DFT results

crystal & symmetry & system & theory & remark & result \\
\hline
PbP & Fm$\bar{3}$m & - & r2SCAN & - & density 8.24 g/cm^3; ΔE vs. competing phases 172 meV/atom; cohesive energy E$_c$ 2.98 eV/atom; Fermi-level density of states 0.35 per eV per atom \\
VNiH$_3$ & Cmcm & - & r2SCAN & - & largest local moment 1.29 μB; μ_0M_s 0.00 T; absolute DOS spin polarization at E$_F$ 0.00 % \\
KAcTe$_2$ & Fd$\bar{3}$m & - & r2SCAN+rVV10 & - & cell volume per atom 40.5 Å^3/atom \\
Ba$_6$Ni$_5$O$_{15}$ & R32 & temperature: 300 & r2SCAN+U & without scattering by spins & largest principal value of the r2SCAN+U BTE lattice thermal conductivity tensor at room temperature 2.56 W/m·K; average lattice thermal conductivity of the isotopically pure crystal at room temperature (BTE, r2SCAN+U) 2.13 W/m·K; lattice thermal conductivity along the a axis at room temperature from the Boltzmann transport equation with r2SCAN+U 1.90 W/m·K; κ$_{lat}$,b (300 K, BTE, r²SCAN+U) 1.90 W/m·K; lattice thermal conductivity along the c axis at room temperature (BTE, r2SCAN+U) 2.56 W/m·K \\